Simulation summary

We ran r2SCAN+rVV10 on a surface F atom (bonded to 2 Hf, and to Hf of the adsorbate; level with the adsorbate-free surface's top heavy atom) beside intact adsorbed HfCp(NMe2)3 on fluorine-terminated m-HfO2(001) with a bridging F density of 7.6 nm⁻² (coverage 0.95 per nm²) (remark: one of several forms of this termination; the surface is metastable, as it has a lower form) and found that its shortest bond length F-Hf is 2.14 Å, its longest bond length F-Hf is 2.16 Å and its bond length F-Hf (to the adsorbate) is 2.41 Å.